Computed values

We ran DD-PBE0 on HSE06 geometries on N substituting for O next to N substituting for O (N_O–N_O) in ZnO (zinc oxide) (charge -1, spin 1/2, about Cs symmetry, nucleus: Zn with 2 N at 1.95 to 1.96 Å and 2 O at 2.01 Å, 1.95 Å from the atom with the most spin) and found that its ⁶⁷Zn electric quadrupole coupling e²qQ/h is 4.15 MHz and its Voronoi spin population of the atom is 0.056 electrons.